elpasolite-type InAgCs$_2$F$_6$ by MACE-MPA-0 (machine-learned potential) -> bulk modulus 35 GPa
Cu$_2$BrI (No. 26) by GFN1-xTB (tight binding) -> bulk modulus 51 GPa
Al$_2$InScN$_4$ (No. 82) by MACE-MPA-0 (machine-learned potential) -> bulk modulus 156 GPa
BaMnPb2 (I4/mmm) by PET-OMat-S (machine-learned potential) -> bulk modulus 25 GPa
FeCoSi4 (Imma) by MACE-MPA-0 (machine-learned potential) -> bulk modulus 165 GPa
1T-niobium diselenide by GFN1-xTB (tight binding) -> bulk modulus 72 GPa [experiment: NbSe2 (P63/mmc): bulk modulus 41 GPa]
B2 LiMg (Pm-3m) by PBE+D3(BJ) -> bulk modulus 30 GPa
TiCrN$_2$ (No. 194) by MACE-MPA-0 (machine-learned potential) -> bulk modulus 224 GPa
CrNb$_2$HfC$_4$ (No. 160) by PET-OMat-S (machine-learned potential) -> bulk modulus 248 GPa
zinc-blende GaAs (F-43m) by bond-order (force field) -> bulk modulus 75 GPa [experiment: bulk modulus 75 GPa (cubic)]
NiPtFe$_2$ (No. 47) by EAM (force field) -> bulk modulus 167 GPa
MoHfN$_2$ (No. 164) by PET-OMat-S (machine-learned potential) -> bulk modulus 274 GPa